First-principles data

B-for-Si substitutional defect at the coincidence heterointerface between C54 TiSi$_2$(001) and N-terminated wurtzite AlN(000$\bar{1}$) (ground-state site, one solute per 0.79 nm², 4:9 surface-cell ratio, relative rotation 0.1°, AlN under 2.5% and 1.9% strain, lattice constants a < b < c) was studied in r²SCAN (remark: an idealized interface, with no sites tried inside the AlN; a lower, rearranged form isn't counted), where its r$_{min}$(B–Si) measured from the solute equals 1.98 Å, its r$_{min}$(B–Ti) measured from the solute equals 2.51 Å, its QTAIM charge of the B solute equals -2.17 e and its Voronoi volume of the B solute equals 13.0 Å3.

Within r²SCAN+rVV10, interstitial B at the coincidence interface of Si-terminated CoSi2(111) with two sheets of graphene (lowest-energy site, 1.10 nm² per solute atom, 3:7 surface-cell supercell match, 10.9° in-plane twist, strain of 0.1% and 0.1% applied to graphene) (remark: an idealized interface, with no sites tried inside the graphene) is found to have a r$_{min}$(B–Si) measured from the solute of 2.17 Å and a QTAIM charge of the B solute of -1.54 e.